Calculated properties

gas-phase dissociative electron attachment e⁻ + InMe2(OH) → InMe(OH) + CH3⁻
functional: ωB97M-V//ωB97X-D3(BJ)
remark: not checked against measurements
0 K thermochemical threshold energy: 2.62 eV

hexagonal gallium mononitride, Ga-site La, neutral, 1e20 defects/cm³, averaged over directions
functional: HSE06 (partly with r2SCAN force constants) + T-matrix and Boltzmann transport
remark: the same calculation in r2SCAN missed its lab check; from a small supercell, whose images affect the defect strongly
phonon thermal conductivity at 300 K with mean free paths limited to 20 nm by boundary scattering: 16.4 W/m·K
phonon thermal conductivity at 300 K with mean free paths limited to 100 nm by boundary scattering: 34.3 W/m·K
phonon thermal conductivity at 300 K with mean free paths limited to 1000 nm by boundary scattering: 56.1 W/m·K

bare Ru(0001), reaction [C2H3O2]* + Hf(OtBu)4 → OtBu* + [C2H3O2]Hf(OtBu)3* (Hf(OtBu)4 = tetrakis(tert-butoxo)hafnium) at a full inhibitor layer of acetic acid (bound by AcOH → C2H3O2* + ½ H2; 7.6 per nm²), 1.57 nm² cell, gas at 10 Pa
functional: transition-state theory on rev-vdW-DF2//r2SCAN+rVV10
remark: not checked against measurements; a surface atom is drawn up, over an unknown barrier; from a constrained structure, not a true saddle; its electronic state is in doubt; the final products' energy is unknown; with estimated vibrations
log10 of the net turnover frequency in s⁻¹ at 150 °C, neglecting competing reactions: -83.1
log10 of the net turnover frequency in s⁻¹ at 250 °C, neglecting competing reactions: -68.2
log10 of the net turnover frequency in s⁻¹ at 350 °C, neglecting competing reactions: -58.1

IrAl(110)/FE-Hf0.5Zr0.5O2(001) (Pca2_1)/IrAl(110) junction at zero bias (short circuit), 8 cation planes thick, ordered alloy, CsCl-type IrAl strained to fit the film, abrupt single-domain model, polarization counted from cubic fluorite
functional: PBEsol on r2SCAN+rVV10 geometries
remark: the same calculation in r2SCAN+rVV10 missed its lab check; includes any change in the interface's bonding
change in electron Schottky barrier height on polarization reversal (P away from minus toward the electrode): 0.00 eV

dried amorphous SiO2 surface exposing strained Si sites (free OH density 1.4 nm⁻²), reaction SnCl4 → SnCl3* + Cl*, 1.45 nm² cell, gas at 10 Pa
functional: transition-state theory on HSE06-D3(BJ)//r2SCAN+rVV10
remark: r2SCAN+rVV10 missed its lab check on sticking probabilities; an unconfirmed saddle; one patch of a glass that a learned potential made; the slab has a lower form; with estimated vibrations
log10 of the forward rate constant from the adsorbed state (s⁻¹) at 250 °C: 7.0

molybdenum (Im-3m), foreign Si atom on the (110) crystal face, unreconstructed, with the step along [1-11], on the vicinal (5 4 -1) surface with terraces 11.5 Å wide, one Si per 8.1 Å of step
functional: r2SCAN+rVV10 on rescaled PBEsol geometries
remark: not checked against measurements
energy gain on moving from the preferred terrace site to the preferred step site (positive if more stable at the step): 0.30 eV
step energy change Δβ per unit length (Si moved from terrace to step): -36 meV/Å
dilute-limit Boltzmann estimate of log10(best step site occupancy/best terrace site occupancy) at 25 °C: 5.0
dilute-limit Boltzmann estimate of log10(best step site occupancy/best terrace site occupancy) at 200 °C: 3.2
dilute-limit Boltzmann estimate of log10(best step site occupancy/best terrace site occupancy) at 400 °C: 2.2

CH3C adsorbed on Pt(111), 1.29 nm² cell
functional: optB88-vdW//rev-vdW-DF2
E_form per adsorbate (mean, 9.3 nm⁻², reference states CH4(g), H2(g)): 1.80 eV
E_form per adsorbate (mean, 10.1 nm⁻², reference states CH4(g), H2(g)): 1.95 eV
E_form per adsorbate (mean, 10.9 nm⁻², reference states CH4(g), H2(g)): 2.11 eV

AlN (wurtzite), In content 8.33% of cation sites, (0001) film at +2% biaxial strain, one quasi-random Al44In4N48 cell, lowest unconstrained path found for polarization reversal in 48 formula units
functional: GGA-PBEsol
remark: not checked against measurements
ΔEsw (switching barrier): 82.9 meV per formula unit

rhombohedral moly disulfide, Mo-site Fe
functional: r2SCAN+rVV10 with HSE06 band edges
remark: less sure for a partly filled d or f shell; this method missed its lab check
(+/0) thermodynamic transition level above the valence band edge: 0.23 eV
(+/0) thermodynamic transition level below the conduction band edge: 1.20 eV
(0/−) thermodynamic transition level above the valence band edge: 0.66 eV
(0/−) thermodynamic transition level below the conduction band edge: 0.77 eV

gas-phase reaction Li(OiPr) → Li + OiPr
functional: a collision-limit estimate on r2SCAN-D4//PBE0-D3(BJ)
remark: not checked against measurements
log10 of an upper bound on the high-pressure rate constant in s⁻¹ at 200 °C: -22.9
log10 of an upper bound on the high-pressure rate constant in s⁻¹ at 300 °C: -16.1
log10 of an upper bound on the high-pressure rate constant in s⁻¹ at 400 °C: -11.3

Si–N bond-breaking reaction of SiF3-NHSiH3 (a cluster representing silicon nitride) with HF and HCl in water, 3 further explicit waters, etchant at 1 mol/L, its parts already together, associative path
functional: DLPNO-CCSD(T)/CBS//B3LYP-D4 plus ωB97M-V/SMD solvation
remark: this method missed its lab check; the change with temperature is unreliable; ωB97M-V's Si-N barriers are far below those from measured etch rates
log10 of the Eyring rate constant per bond (s⁻¹) at 80 °C and 1 M preassociated etchant: 3.8

hydroxylated m-ZrO2(-111) with 4.5 bridging OH groups per nm², reaction O-H* + O-Zr(NMe2)3* → (O)2Zr(NMe2)2* + HNMe2 (later ligand exchange; following O-H* + Zr(NMe2)4 → O-Zr(NMe2)3* + HNMe2; the grafted Zr is bonded to two O of the surface), 1.33 nm² cell
functional: ωB97M-V//r2SCAN+rVV10
remark: r2SCAN+rVV10 missed its lab check on barriers
activation energy Ea: 1.39 eV
ΔE‡_rev (adsorbed products): 0.66 eV

H-atom loss on electron ionization of gaseous IrHCl3 (products: IrCl3⁺ + H + 2 e⁻)
functional: CCSD(T)//ωB97X-D3(BJ)
remark: not checked against measurements; a ground state's spin is unsure
0 K thermochemical threshold energy: 12.08 eV

the gas-phase reaction WO2Br → WOBr + O
functional: ωB97M-V//PBE0-D3(BJ)
remark: not checked against measurements
298 K enthalpy of reaction: 666.6 kJ mol⁻¹

Rh(CH2CHCH2)3 on CO/Rh(111) at a precoverage of 5.7 CO/nm², 1.57 nm² cell
functional: RPBE//rev-vdW-DF2
remark: the same calculation in rev-vdW-DF2 missed its lab check on clean surfaces
surface binding energy of the adsorbate, Eb (negative if bound): -0.35 eV

β-trisilicon tetranitride (P63/m), complex of an O interstitial and an O interstitial, charge -1, C1 symmetry
functional: PBEsol at r2SCAN's lattice
smallest bond length r(O–Si) at the defect centre: 1.605 Å
average distance to 2 neighbouring Si atoms from the defect O whose closest Si is further away: 1.681 Å
length of the defect's N-N bond: 1.361 Å